First-principles data

Compound & Symmetry & System & Theory & Remark & Isotropic hyperfine coupling constant of ⁶⁷Zn [MHz] & ⁶⁷Zn dipolar hyperfine coupling T (A∥ = a$_{iso}$ + 2T) [MHz] \\
\hline
wurtzite zinc oxide & No. 186 & Ga–vacancy defect pair (Ga$_{\mathrm{Zn}}$–V$_{\mathrm{Zn}}$), charge 0, spin 1/2, about C1 symmetry, nucleus: Zn with 4 O at 1.97 to 1.98 Å, 3.55 Å from the atom with the most spin & PBEsol on HSE06 geometries & the isotropic part lacks core polarization & -3.01 & -0.47 \\